DFT results

β-Ga2O3 (C2/m), chlorine on the oxygen site next to carbon on the oxygen site (Cl_O–C_O), in its lowest form at each charge / HSE06 hybrid DFT (remark: not checked against measurements) / relaxation volume for q = -1, EF at the VBM: 20.2 Å³ / relaxation volume for q = -1, EF at the CBM: 12.8 Å³ / linear strain dependence of the formation energy under in-plane biaxial tension on (001), defect charge -1, Fermi level pinned at the valence band edge: -300 meV/% / slope of defect formation energy vs. tensile strain, uniaxial stress along [100], charge -1, Fermi level at the valence band edge: -82 meV/%
Si28B6P4O75 model of BPSG with three B and two P for every 14 Si, reaction B-O + HCl → B-Cl + H-O of one molecule with one B-O bond, at one 1.38 Å bond picked as typical, with the attacked B bonded to 3 O, and the leaving O to 1 B and 1 P at an angle of 142° to the bond / r2SCAN on r2SCAN+rVV10 geometries (remark: not checked against measurements; the glass is a bond-switching model) / energy of the unreacted molecule adjacent to the bond vs. the isolated molecule and guest-free glass: 0.08 eV
Cu (Fm-3m), open step along [11-2] on the (111) surface, unreconstructed, one layer high, from the vicinal (243) surface with terraces 7.6 Å wide, mean over the Cu atoms with 9 neighbours within 3.03 Å / GGA-PBEsol / outward displacement from the bulk position normal to the vicinal surface: -0.03 Å / average bond length change relative to bulk: -0.7 % / mean energy of the filled d states (EF set to zero): -2.60 eV
step in which adsorbed CH3CO and adsorbed O react to give adsorbed CH2CO and adsorbed OH on W(110) / harmonic transition-state theory on optB88-vdW//rev-vdW-DF2 (remark: the same calculation in rev-vdW-DF2 missed its lab check on barriers) / log10 of the forward reaction rate per site in s⁻¹ at unit coverages and 200 °C: -3.0 / log10 of the forward reaction rate per site in s⁻¹ at unit coverages and 300 °C: -0.3 / log10 of the forward reaction rate per site in s⁻¹ at unit coverages and 400 °C: 1.5 / log10 kb (s⁻¹ per site, unit coverages) at 300 °C: 9.4
bare Rh(111), N atom (in H3NSi3; bonded to 3 Si, and to Rh of the surface) of reacted trisilylamine (split into H3NSi3 (on Rh) and 6 × H (on Rh)), coverage 1.01 per nm² / r2SCAN+rVV10 (remark: other products may be lower) / N-Si bond distance: 1.81 Å / distance from adsorbate N to the bonded surface Rh atom: 2.20 Å / height z (z = 0 at the top heavy atom of the adsorbate-free surface): 2.2 Å
Ga–P oxidation by Cl2(aq) in GaP modeled as the Ga(OH)2(H2O)-PH2 cluster, 3 further explicit waters, etchant at 1 mol/L, multistep oxidation / ωB97M-V/SMD//B3LYP-D4 (remark: this method missed its lab check; no saddle was found, so a constrained structure stands in for it; includes the metal's uptake of water; the metal may hold too few waters) / Gibbs energy of the first transition state relative to the separated reactants (P-Cl forms and Cl-Cl breaks, 25 °C): 6.4 kJ/mol / G(TS2) − ΣG(isolated reactants) for the P–Cl bond-forming step at 25 °C: -198.0 kJ mol⁻¹
α-cristobalite SiO2(101) with 4.9 single silanols per nm², band of the O-H stretch of weakly hydrogen-bonded OH bonded to Si (one mode per cell) at the reacting site after the step O-HfCl3* + N2H4 → O-HfCl2(NHNH2)* + HCl (earlier: HfCl4 binds at O-H and loses Cl as HCl), 1.6 nm² cell / r2SCAN+rVV10 (remark: not checked against measurements; the product may have lower forms) / surface-normal component of the infrared intensity per cell: 100 km/mol
cleavage of the Si–N bond by H3PO4 in water for the Si(NH2)3-NHBH2 cluster model of SiBN, 3 further explicit waters, etchant at 1 mol/L, an alternative to the lowest path found, associative path / ωB97M-V/SMD//B3LYP-D4 (remark: this method missed its lab check; ωB97M-V's Si-N barriers are far below those from measured etch rates) / free energy of activation ΔG_act (25 °C, max. rise from reactants or any prior minimum): 113.1 kJ mol⁻¹
*CH2CCH → *CH2CC + *H on the Al/Ir-terminated IrAl(110) facet / rev-vdW-DF2 (remark: a much lower path may exist) / stretched C-H bond length in the TS geometry (bond breaking): 1.51 Å / absolute value of the transition-state imaginary frequency, frozen slab: 699 cm⁻¹ / total net Bader charge of the adsorbed species in the TS geometry: -0.91 e / zero-point energy contribution to the forward activation barrier: -0.16 eV
gas-phase reaction HMe-amd → CH3NCCH2 + CH3NH2, HMe-amd: N,N'-dimethylacetamidine / optB88-vdW//PBE0-D3(BJ) (remark: the same calculation in ωB97M-V missed its lab check on main-group barriers) / enthalpy barrier at 298 K for one step: 289.8 kJ mol⁻¹
breaking of the silicon–oxygen bond of Si(OSiH3)2(OH)-OSiH3, a cluster mimicking SiO2, by the F⁻ anion with the NH4⁺ cation in water, 3 further explicit waters, etchant at 1 mol/L, its parts already together, associative path / B3LYP-D4/C-PCM (remark: this method missed its lab check) / Gibbs free energy increase at 25 °C between the two points that define the ωB97M-V barrier: 77.2 kJ mol⁻¹
cyclo[CH(SiCl3)CHCHCHCH]* decomposition to adsorbed cyclopentadienyl and SiCl3* over Ni-terminated δ-Ni2Si(100) (indexed with b < a < c) / RPBE//rev-vdW-DF2 (remark: not checked against measurements) / reaction energy with each species adsorbed separately: -0.35 eV